Simulation summary

Task: estimate the DFT-r2SCAN result for a neutral aluminum vacancy (next to 4 As) in AlGa₂NAs₂ (Pm) (24 atoms per supercell).
Answer: average outward breathing displacement of the defect's nearest neighbours -0.296 Å and maximum atomic displacement in the host lattice 0.529 Å